Simulation summary

[EAM (force field)] Co2Ni3PtCu8 (C2): isotropic shear modulus μ (Hill approximation) = 65.23 GPa, E_VRH = 171.4 GPa, frequency of the highest optical mode at Γ in the computed cell = 299.8 cm^-1, ΔH_mix relative to CoPt₂Cu₄ (Immm) and CoNi₂Cu₄ (Immm) = 0.565 meV/atom, Hill-averaged Poisson ratio = 0.314, longitudinal wave velocity of the polycrystalline aggregate = 4.827 km s⁻¹